With r²SCAN on HSE06 geometries, we obtain for C at a substitutional site next to N at a substitutional site (C_Ge–N_Ge) in diamond-cubic Ge [Fd-3m] (at the measured lattice, charge 0, spin 1/2, about C3v symmetry, nucleus: Ge with 1 C at 1.99 Å and 3 Ge at 2.47 to 2.50 Å, 1.99 Å from the atom with the most spin, mean of 3 alike) a site spin magnetisation (Voronoi-cell integration) of -0.015 electrons.
With binary-encounter-Bethe (BEB) theory on G0W0 levels//ωB97X-D3(BJ), we obtain for gaseous Al(SH)2 (name: bis(sulfanyl)aluminium) (remark: this method missed its lab check) a peak electron-impact TICS of 12.2 Å².
With HISS, we obtain for a substitutional Zn impurity at the Hf site (Zn_Hf) in ordered Hf0.5Zr0.5O2 [Pc] (spin-polarized, total moment 0 μB at charge state 0 and 1 μB at charge state -1) (remark: a lower electronic state was found; one charge is never the lowest (negative U); from an extrapolated curve; such values missed their lab check) an E_rel (q = -1, from the q = 0 geometry) of 4.92 eV.
Calculations on an ordered monolayer of the sulfonic acid C12H26O3S (R-SO3H → RSO3* + ½ H2, R = dodecyl) on bare Ir(111) surface (5.24 molecules per square nanometre, with 1 in the computational cell) with r²SCAN+rVV10 on rev-vdW-DF2 geometries (remark: this kind of calculation missed its lab check; such changes were mostly too negative) yield a work-function modification Δϕ due to the coating of -3.49 eV.